Calculated properties

Crystal & Space group & System & Method & Result \\
\hline
RhY$_3$ & Pnma, orthorhombic & - & r2SCAN+D4 & net spin moment 0.14 μ_B/atom \\
Rh$_2$YbLa$_2$ & Cmmm, orthorhombic & - & DFT (PBE) & crystallographic density D$_x$ 8.07 g/cm³; formation energy with respect to competing phases 41 meV per atom; E$_{coh}$ per atom 4.90 eV/atom; density of states at the Fermi energy 0.90 per eV per atom \\
La$_3$Ge$_2$Br$_3$ & P2$_1$/m, monoclinic & NM calculation & r2SCAN+rVV10 & E$_{form}$ -1.60 eV/atom \\
V$_3$B$_4$ & Immm, orthorhombic & - & r2SCAN meta-GGA & degree of current spin polarization (negative when minority-spin dominated) 0.0 %; ω$_p$,min over all directions 4.62 eV; ħω_p (largest principal component) 5.24 eV; average product of resistivity and electron mean free path (ρ × λ) 9.7 10⁻¹⁶ Ω m²; product of bulk resistivity and mean free path along the most favourable axis 8.1 10⁻¹⁶ Ω m²; resistivity scaling figure of merit ρ$_0$ × λ (worst axis) 10.8 10⁻¹⁶ Ω m² \\
AuPd$_2$Mg$_3$H$_3$ & Pmmm, orthorhombic & - & r2SCAN meta-GGA & net spin moment 0.00 μ_B/atom \\
SrK$_2$Cl$_4$ & I$\bar{4}$2d, tetragonal & - & r2SCAN, of the electrons alone & double refraction 0.009; real part of the refractive index 1.635 \\
KGeTe & Cmcm, orthorhombic & - & r2SCAN meta-GGA & E$_{form}$ -0.49 eV/atom \\
Si$_7$BC$_7$N & R3m, rhombohedral & - & r2SCAN meta-GGA & net spin moment 0.00 μ_B/atom \\